r²SCAN gives Mo$_{4}$AuGeC$_{2}$ in #187 ([11$\bar{2}$0] axis strained uniaxially by -1.6%) a near-Fermi-level density of states (DOS, window half-width ≈ 0.2 eV) of 0.534 states/eV per atom, a strain-induced change in total energy of 2.386 meV per atom and a uniaxial normal stress (compression negative) of -3.619 GPa. PBEsol+SOC predicts that FeCo$_{2}$Ga in #123 has a near-Fermi-level density of states (DOS, window half-width ≈ 0.2 eV) of 0.462 states/eV per atom, a largest local magnetic moment (spin contribution) of 2.723 Bohr magnetons and a maximum absolute local orbital moment of 0.057 Bohr magnetons.